Simulation summary

1. elementary step BH₂Cl* + * → BH₂* + Cl* on Mo(111): rev-vdW-DF2 (remark: not checked against measurements) energy change of the surface reaction, each species adsorbed on its own -1.14 eV
2. SiCl₄/β-Ga₂O₃(010) adsorption system, bare surface, coverage 0.73 per nm², intact: r2SCAN+rVV10 (remark: the surface is metastable, as it has a lower form; at best metastable, as a reacted form is lower in r2SCAN+rVV10) shortest Cl(adsorbate)-Ga(surface) bond length 2.39 angstrom, shortest Si(adsorbate)-O(surface) bond length 1.80 angstrom, largest Si-Cl bond length change, adsorbed minus free molecule 0.277 angstrom
3. interstitial H in amorphous In-Ga-Zn oxide (In:Ga:Zn = 2:1:1): DD-PBE0 (remark: a learned potential made the glass; not checked against measurements; only 8 of 32 sites gave a value; in r2SCAN it would probably ionise first at some sites; a larger cell would probably lower r2SCAN's barrier at most sites) standard deviation across sites of the minimum activation energy for a single hop of H from a metal to a hydroxyl, in the -1 charge state 0.33 eV
4. wurtzite ZnO, Co interstitial (Coᵢ): r2SCAN with HSE06 band edges (remark: a lower state may be missing; a charge may not be stable; a further charge may be stable) highest stable charge q 3 e
5. Σ35 (513)[11-2] symmetric tilt grain boundary in rock-salt TaC: r²SCAN (remark: not checked against measurements) reversible work of separation into plain, relaxed crystal faces 3.89 J/m^2, ideal work of cleavage of the bulk crystal on the GB planes 6.23 J/m^2
6. gas-phase dissociative ionization e⁻ + GaCl2(StBu) → GaCl(StBu)⁺ + Cl + 2 e⁻: r2SCAN-D4//ωB97X-D3(BJ) (remark: not checked against measurements) thermochemical threshold at 0 K 11.23 eV
7. gaseous BHBr2, 10 Pa in 100 Pa of N2: unimolecular rate theory on r2SCAN-D4//PBE0-D3(BJ) (remark: the same calculation in ωB97M-V missed its lab check on main-group rates) common logarithm of the total one-step unimolecular decomposition rate constant, in s⁻¹, at 100 °C -37.5, common logarithm of the total one-step unimolecular decomposition rate constant, in s⁻¹, at 200 °C -27.1, common logarithm of the total one-step unimolecular decomposition rate constant, in s⁻¹, at 300 °C -20.4, common logarithm of the total one-step unimolecular decomposition rate constant, in s⁻¹, at 400 °C -15.7
8. Kr + Re system (two neutral atoms in free space), lowest electronic state found, relative to the separate atoms: scalar-relativistic LDA (remark: not checked against measurements; lacks spin-orbit coupling, which matters here) energy relative to the separated atoms at R = 1.8 Å 7.462 eV, energy relative to the separated atoms at R = 2 Å 3.409 eV, energy relative to the separated atoms at R = 2.2 Å 1.618 eV, energy relative to the separated atoms at R = 2.4 Å 0.754 eV, energy relative to the separated atoms at R = 2.6 Å 0.349 eV, energy relative to the separated atoms at R = 2.8 Å 0.141 eV